First-principles data

Compound; Space group; System; Theory; Remark; Result
barytocalcite BaCa(CO3)2; -; Tb atom occupying a Ca lattice site, Δμ at the growth limit of lowest defect ΔH_f; r2SCAN with HSE06 band edges; -; "E_f(q = +1, E_F = E_VBM) -2.72 eV; E_f(q = 0, E_F = E_VBM) 2.40 eV; E_f(q = -1, E_F = E_VBM) 7.17 eV; E_f(q = -2, E_F = E_VBM) 12.88 eV; E_f(q = -3, E_F = E_VBM) 18.87 eV"
TmAcWO6; P312; Mn on W's site; HSE06; 4f levels left out; "E(3-/2-) - E_VBM 3.71 eV; E_CBM - E(3-/2-) 0.97 eV"
KNa2P3O9; P-1, triclinic; Ba atom occupying a K lattice site, Δμ at the growth limit of lowest defect ΔH_f; r2SCAN with HSE06 band edges; further charges may be stable; formation energy with the Fermi level at midgap 0.49 eV
skutterudite CoAs3; -; Co vacancy, Δμ at the growth limit of lowest defect ΔH_f; r2SCAN with HSE06 band edges; further charges may be stable; formation energy with the Fermi level at midgap 1.66 eV
Ta4Co5As5; I-4, tetragonal; Ge atom occupying an As lattice site, Wyckoff site 8g, x = 0.09, y = 0.21, z = 0.75, growth conditions minimizing the defect's E_form; r2SCAN with HSE06 band edges; -; formation energy with the Fermi level at midgap 0.57 eV
Tm2Pt (010) surface; Pnma, orthorhombic; terminated by Tm2Pt over Tm2Pt; r²SCAN; -; directionally averaged tensile surface stress 0.1 N/m
CuGa0.875In0.125Se2; I-42d, tetragonal; chemically disordered alloy; HSE06; -; calculated energy band gap 1.26 eV
inverse spinel Zn2SnO4; Imma; self-trapped electron; r²SCAN; no self-trapped carrier was found; polaron self-trapping energy 0.00 eV
MgHgSi2P4; I-4, tetragonal; Mg vacancy; r2SCAN with HSE06 band edges; further charges may be stable; "unpaired electron number in the q = +4 state 0.00; unpaired electron number in the q = +3 state 1; unpaired electron number in the q = -1 state 1; unpaired electron number in the q = -2 state 0.00"
HgCdS2 (01-18) surface; R3m, rhombohedral; terminated by CdS (out of HgCdS2) over HgCdS2, from the bulk band edges; HSE06; -; conduction band minimum below the vacuum level 5.45 eV
ScOsGe (10-10) surface; P-62m, hexagonal; terminated by Sc over Ge; r²SCAN; -; work function φ 4.08 eV
Cu2MgSiTe4; I-42m; F on Te's site; r2SCAN+rVV10 with HSE06 band edges; -; "E(-/+) - E_VBM 0.76 eV; E_CBM - E(-/+) 0.81 eV"